DFT results

formula & space group & system & theory & remark & E_f [eV] \\
\hline
orthorhombic Zr₂CSi & No. 26 & neutral H interstitial, 32-atom supercell, referenced to the pure elements & DFT-r2SCAN & - & 0.19 \\
CrF3 & R-3c & neutral F vacancy, 32-atom cell, F-rich & DFT-PBE & - & 4.48 \\
orthorhombic GaSBr & No. 59 & neutral Br self-interstitial, 24-atom supercell, referenced to the pure elements & PET-OMat-S+D3(BJ) (machine-learned potential) & - & 1.45 \\
orthorhombic MoWNb₂S₈ & No. 25 & neutral Nb-site vacancy (site 2 of 2), 24-atom supercell, referenced to the pure elements & SevenNet-0 (machine-learned potential) & doubtful: it includes the strain energy of another functional's geometry & 4.58 \\
monoclinic PdTa₂S₆ & No. 12 & neutral S-site vacancy (site 1 of 3), 27-atom supercell, referenced to the pure elements & rev-vdW-DF2 & - & 2.08 \\
monoclinic ordered Ta₀.₂₅Nb₀.₇₅Se₂ & No. 10 & neutral Se-site vacancy (site 4 of 4), 24-atom supercell, referenced to the pure elements & DFT-r2SCAN & - & 2.62 \\
cubic Co₄MoTa & No. 216 & neutral antisite Co on the Mo sublattice, 24-atom supercell, referenced to the pure elements & DFT-PBEsol & - & 0.25 \\
ZnAl & R-3m & neutral Zn-on-Al antisite, 50-atom cell, Zn-rich & DFT (LDA) & - & 0.14 \\
cadmoselite (CdSe) & - & neutral Se-site vacancy, 36-atom cell, Cd-rich growth conditions & DFT-r2SCAN & - & 1.70 \\
tetragonal TiLi₂F₆ & No. 136 & neutral F-site vacancy (site 2 of 2), 36-atom supercell, referenced to the pure elements & RPBE & doubtful: it includes the strain energy of another functional's geometry & 4.61 \\
tetragonal PtS & No. 131 & neutral antisite S on the Pt sublattice, biaxially strained by -0.75% in the (001) plane, supercell of 32 atoms, sulfur-rich & DFT-PBE & doubtful: it includes the strain energy of another functional's geometry & 0.80 \\
YNiAl & P-62m & neutral Ni-on-Al antisite, 27-atom cell, from the pure elements & DFT-r2SCAN & doubtful: it includes the strain energy of another functional's geometry & 0.91 \\